r²SCAN gives Zn3Ti2O7 [Cmc21, orthorhombic] a theoretical least direct gap of 3.03 eV. HSE predicts that C8H5NO6 [C2/c, monoclinic] has a theoretical least direct gap of 4.50 eV and a theoretical band gap with spin-orbit coupling of 4.50 eV. HSE gives CaGeF4 [Amm2, orthorhombic] a theoretical least direct gap of 6.03 eV and a theoretical band gap with spin-orbit coupling of 5.19 eV. HSE gives Na6PdF12 [P-1, triclinic] a theoretical least direct gap of 2.16 eV. r2SCAN+rVV10 gives KInSb [C2/m, monoclinic] a theoretical least direct gap of 0.64 eV and a theoretical band gap with spin-orbit coupling of 0.36 eV. HSE predicts that Cs2NiF5 [P4/mmm] has a theoretical least direct gap of 3.71 eV. HSE predicts that K2AgGa3F12 [R-3m, rhombohedral] has a theoretical least direct gap of 4.99 eV, a theoretical band gap with spin-orbit coupling of 4.84 eV and a theoretical least direct gap with spin-orbit coupling of 4.84 eV. r²SCAN gives Rb2KPdF6 [I4/m] a theoretical least direct gap of 1.28 eV. HSE predicts that SrTi4N6 [Cmcm, orthorhombic] has a theoretical least direct gap of 1.39 eV and a theoretical band gap with spin-orbit coupling of 1.16 eV. HSE predicts that K3TlS3 [C2/m, monoclinic] has a theoretical least direct gap of 2.87 eV, a theoretical band gap with spin-orbit coupling of 2.86 eV and a theoretical least direct gap with spin-orbit coupling of 2.86 eV. HSE predicts that Cs2CdF5 [P4/mmm, tetragonal] has a theoretical least direct gap of 0.76 eV. HSE predicts that K2Al(CO3)(PO4) [P21/m, monoclinic] has a theoretical least direct gap of 6.94 eV and a theoretical band gap with spin-orbit coupling of 6.94 eV. r2SCAN+rVV10 predicts that C6H12PN3S [R3m] has a theoretical least direct gap of 4.77 eV. HSE gives Y3Bi5O12 [I-43m, cubic] a theoretical least direct gap of 3.89 eV, a theoretical band gap with spin-orbit coupling of 3.80 eV and a theoretical least direct gap with spin-orbit coupling of 3.81 eV. r2SCAN+rVV10 gives PbReO4F [C2/m] a theoretical least direct gap of 3.66 eV and a theoretical band gap with spin-orbit coupling of 3.36 eV. HSE predicts that KNbSe2 [P63/mmc] has a theoretical least direct gap of 1.37 eV and a theoretical band gap with spin-orbit coupling of 1.19 eV. HSE predicts that FeCrF6 [R-3, rhombohedral] has a theoretical least direct gap of 3.90 eV. HSE predicts that Na3Ca2RuO6 [C2/m, monoclinic] has a theoretical least direct gap of 3.09 eV. HSE predicts that C26H40FeN2O2 [P-1, triclinic] has a theoretical least direct gap of 5.02 eV and a theoretical band gap with spin-orbit coupling of 4.99 eV. HSE gives BaSr2MgSi2O8 [P-3m1, trigonal] a theoretical least direct gap of 6.84 eV and a theoretical band gap with spin-orbit coupling of 6.66 eV. r²SCAN predicts that Sr6Bi2Al12O27 [R3, rhombohedral] has a theoretical least direct gap of 4.02 eV and a theoretical band gap with spin-orbit coupling of 3.47 eV. HSE gives LiAgTcF6 [P-31c] a theoretical least direct gap of 3.93 eV. HSE gives ZrNiPb half-Heusler a theoretical least direct gap of 1.23 eV, a theoretical band gap with spin-orbit coupling of 0.40 eV and a theoretical least direct gap with spin-orbit coupling of 0.85 eV. HSE gives ordered In0.25Ga0.75Se [P63mc, hexagonal] a theoretical least direct gap of 1.55 eV and a theoretical band gap with spin-orbit coupling of 1.52 eV.